{"compound": "MoTiZrHfSi₈", "space_group": "P2, No. 3", "method": "PBEsol", "remark": "doubtful: it includes the strain energy of another functional's geometry", "mixing energy relative to Zr₂TiMoSi₈ and Hf₂TiMoSi₈ in the P2 structure [meV per atom]": 0.592}